Calculated properties

r2SCAN+U+rVV10 predicts that K2MnTiBr6 in Pmc21 has a formation energy per atom of -1.60 eV atom⁻¹.
PBE gives Zr$_{3}$N$_{4}$ (zirconium(IV) nitride) in P6$_{3}$ a formation energy per atom of -1.43 eV atom⁻¹.
r2SCAN+rVV10 gives Rb$_{2}$GeCl$_{6}$ in Fm-3m a formation energy per atom of -1.71 eV atom⁻¹.
r2SCAN+U gives V2F9 in R-3 a formation energy per atom of -2.80 eV atom⁻¹.
r2SCAN+U gives NiMo$_{2}$O$_{6}$ (nickel molybdenum oxide) in Pbcn a formation energy per atom of -1.78 eV atom⁻¹.
r²SCAN gives Be2VN3 in Cc a formation energy per atom of -1.07 eV atom⁻¹.
r2SCAN+rVV10 predicts that RbMn$_{2}$AsS in I4mm has a formation energy per atom of -0.94 eV atom⁻¹.
r²SCAN predicts that Ag4Al2Si3O10 in Pmm2 has a formation energy per atom of -2.21 eV atom⁻¹.